{"compound": "monoclinic SnPdY2", "space_group": "P2_1/m, monoclinic", "method": "r2SCAN", "stiffness coefficient c46 [GPa]": -1.3}
{"compound": "C14H11CdClN4S", "space_group": "P-1", "method": "r²SCAN+rVV10", "stiffness coefficient c45 [GPa]": -2.7, "stiffness coefficient c46 [GPa]": 0.7, "stiffness coefficient c56 [GPa]": 0.1}
{"compound": "orthorhombic MnMg2BaSe4", "space_group": "Cmcm, orthorhombic", "method": "r²SCAN+rVV10", "stiffness coefficient c44 [GPa]": 6.7, "stiffness coefficient c55 [GPa]": 31.0, "stiffness coefficient c66 [GPa]": 32.4}
{"compound": "monoclinic NbFeSe2", "space_group": "P2_1/c, monoclinic", "method": "r²SCAN+rVV10", "stiffness coefficient c11 [GPa]": 50.4, "stiffness coefficient c12 [GPa]": 16.1, "stiffness coefficient c13 [GPa]": 39.0, "stiffness coefficient c22 [GPa]": 122, "stiffness coefficient c23 [GPa]": 20.6, "stiffness coefficient c33 [GPa]": 120}
{"compound": "Nb2WSeS5", "space_group": "Cm", "method": "r²SCAN+rVV10", "stiffness coefficient c11 [GPa]": 203, "stiffness coefficient c12 [GPa]": 57.7, "stiffness coefficient c13 [GPa]": 7.8, "stiffness coefficient c22 [GPa]": 205, "stiffness coefficient c23 [GPa]": 7.4, "stiffness coefficient c33 [GPa]": 50.8}
{"compound": "orthorhombic AgBaP3O9", "space_group": "P2_12_12_1, orthorhombic", "method": "r2SCAN", "stiffness coefficient c11 [GPa]": 46.7, "stiffness coefficient c12 [GPa]": 33.7, "stiffness coefficient c13 [GPa]": 30.7, "stiffness coefficient c22 [GPa]": 66.4, "stiffness coefficient c23 [GPa]": 26.3, "stiffness coefficient c33 [GPa]": 75.7}
{"compound": "tetragonal Sc5As4S", "space_group": "I4/m, tetragonal", "method": "r2SCAN", "stiffness coefficient c11 [GPa]": 199, "stiffness coefficient c12 [GPa]": 47.9, "stiffness coefficient c13 [GPa]": 35.1, "stiffness coefficient c33 [GPa]": 215, "stiffness coefficient c44 [GPa]": 52.9, "stiffness coefficient c66 [GPa]": 65.4}
{"compound": "monoclinic C4H12CoN2O6S2", "space_group": "P2_1/c, monoclinic", "method": "r²SCAN+rVV10", "stiffness coefficient c11 [GPa]": 47.6, "stiffness coefficient c12 [GPa]": 14.5, "stiffness coefficient c13 [GPa]": 14.1, "stiffness coefficient c22 [GPa]": 27.4, "stiffness coefficient c23 [GPa]": 20.7, "stiffness coefficient c33 [GPa]": 44.7}
{"compound": "BeGeN2", "space_group": "Pna21", "method": "r2SCAN", "stiffness coefficient c11 [GPa]": 443, "stiffness coefficient c12 [GPa]": 114, "stiffness coefficient c13 [GPa]": 76.5, "stiffness coefficient c22 [GPa]": 427, "stiffness coefficient c23 [GPa]": 71.6, "stiffness coefficient c33 [GPa]": 481}
{"compound": "Hf4GeC2As", "space_group": "P-6m2", "method": "r2SCAN", "stiffness coefficient c11 [GPa]": 293, "stiffness coefficient c12 [GPa]": 86.2, "stiffness coefficient c13 [GPa]": 119, "stiffness coefficient c33 [GPa]": 310, "stiffness coefficient c44 [GPa]": 128}
{"compound": "trigonal In6PdCa2", "space_group": "P-3m1, trigonal", "method": "r2SCAN", "stiffness coefficient c11 [GPa]": 78.0, "stiffness coefficient c12 [GPa]": 37.2, "stiffness coefficient c13 [GPa]": 49.2, "stiffness coefficient c33 [GPa]": 60.9, "stiffness coefficient c44 [GPa]": 16.5, "stiffness coefficient c14 [GPa]": -2.1}
{"compound": "C12H11N3O5", "space_group": "P21", "method": "r²SCAN+rVV10", "stiffness coefficient c44 [GPa]": 6.3, "stiffness coefficient c55 [GPa]": 10.0, "stiffness coefficient c66 [GPa]": 16.9, "stiffness coefficient c15 [GPa]": -8.5, "stiffness coefficient c25 [GPa]": 0.1, "stiffness coefficient c35 [GPa]": -7.0}
{"compound": "rhombohedral GaCr3Ta2", "space_group": "R-3m, rhombohedral", "method": "r2SCAN", "stiffness coefficient c11 [GPa]": 365, "stiffness coefficient c12 [GPa]": 204, "stiffness coefficient c13 [GPa]": 137, "stiffness coefficient c33 [GPa]": 426, "stiffness coefficient c44 [GPa]": 108, "stiffness coefficient c14 [GPa]": 13.0}
{"compound": "monoclinic CaB2S4", "space_group": "Cc, monoclinic", "method": "r2SCAN", "stiffness coefficient c44 [GPa]": 33.4, "stiffness coefficient c55 [GPa]": 23.7, "stiffness coefficient c66 [GPa]": 12.5, "stiffness coefficient c15 [GPa]": 1.0, "stiffness coefficient c25 [GPa]": 0.0, "stiffness coefficient c35 [GPa]": -16.7}
{"compound": "orthorhombic C2PN3Cl4", "space_group": "Cmcm, orthorhombic", "method": "r²SCAN+rVV10", "stiffness coefficient c44 [GPa]": 1.9, "stiffness coefficient c55 [GPa]": 2.2, "stiffness coefficient c66 [GPa]": 6.7}
{"compound": "orthorhombic GaLa12Si5", "space_group": "Immm, orthorhombic", "method": "r2SCAN", "stiffness coefficient c11 [GPa]": 68.3, "stiffness coefficient c12 [GPa]": 26.5, "stiffness coefficient c13 [GPa]": 31.7, "stiffness coefficient c22 [GPa]": 83.0, "stiffness coefficient c23 [GPa]": 28.0, "stiffness coefficient c33 [GPa]": 63.8}